1. Ti2CoCuAl4 in R-3m, neutral Al vacancy (8-fold site), 32-atom cell: r2SCAN+rVV10 density of states within about 0.4 eV of the Fermi level 0.543 states/eV per atom, spin polarisation near the Fermi level 30.36 %, net spin moment of the cell 7.665 μB, largest spin moment on one atom 1.173 μB
2. Cd<sub>3</sub>PbSe<sub>2</sub>S<sub>2</sub> in Pmm2: PET-OMat-S (machine-learned potential) volume 30 Å³/atom